Computed values

r2SCAN with HSE06 band edges predicts that strontium on the silver site in AgCuAl2S4 (space group I-42m) (Δμ at the growth limit of lowest defect ΔHf) has a charge-state +1 formation energy (EF at the VB maximum) of 1.15 eV, a charge-state 0 formation energy (EF at the VB maximum) of 3.67 eV and a charge-state -1 formation energy (EF at the VB maximum) of 6.58 eV.